DFT results

HSE gives an interstitial O atom near the interface of HfO₂ with GaN(0001) (0.3 Å into the GaN from interface 1, the Ga face, (0001), of GaN against HfO2, bonded to 1 Ga + 1 N at charge 0, bonded to 1 Ga + 2 Hf at charge -2) (remark: one site in one model; a metastable level; the defect moves or rebonds away from this site; its depth differs with its charge; this method missed its lab check) an ε_vert(-1→-2) − E_VBM(GaN) of 1.71 eV, a relaxation energy after the vertical transition from charge -1 to -2 of 1.18 eV and a mass-weighted structural difference between the equilibrium geometries in charge states -1 and -2 of 4.2 amu^½ Å.

HSE predicts that interstitial H near the interface of Si3N4 on GaN(1-100) (1.3 Å into the amorphous Si3N4 from interface 2, bonded to 1 N at charge +1, bonded to 1 Si at charge -1) (remark: one site in one model; one charge is only metastable; the H stays a proton, with its electrons on the stack's own atoms; its depth differs with its charge; this method missed its lab check; includes rebonding) has an ε_vert(0→+1) − E_VBM(GaN) of 2.85 eV, a relaxation energy after the vertical transition from charge 0 to +1 of 2.27 eV and a mass-weighted structural difference between the equilibrium geometries in charge states +1 and 0 of 4.8 amu^½ Å.

HSE predicts that a vacant N site close to the coherent, pseudomorphic Al₀.₅Ga₀.₅N/GaN(0001) interface (6.1 Å inside GaN from its N-polar (000-1) interface with Al₀.₅Ga₀.₅N (interface 2), bonded to 4 Ga) (remark: one site in one model; a metastable level; this method missed its lab check) has an ε_vert(+2→+1) − E_VBM(GaN) of 1.36 eV, a relaxation energy after the vertical transition from charge +2 to +1 of 0.94 eV, an ε_vert(+1→+2) − E_VBM(GaN) of -0.40 eV, a relaxation energy after the vertical transition from charge +1 to +2 of 0.82 eV and a mass-weighted structural difference between the equilibrium geometries in charge states +2 and +1 of 3.7 amu^½ Å.